Q: What does r²SCAN give for an In atom (bonded to 5 O; 3.92 Å from the defect) at an O vacancy (charge 0; the missing O was bonded to 1 In and 2 Ga; nearest metals Ga at 1.7 Å, In at 2.0 Å, Ga at 2.1 Å, Ga at 3.0 Å and Zn at 3.3 Å) in a-InGaZnO<sub>4</sub> obtained at a quenching rate of 270 K ps⁻¹ (remark: such values missed their lab check, which had only other elements; a learned potential made the glass; the sign means little, as η is near 1)?
A: The ¹¹⁵In nuclear quadrupole coupling constant (C_Q) is -101 MHz and the asymmetry η<sub>Q</sub> of the quadrupole coupling tensor is 0.94.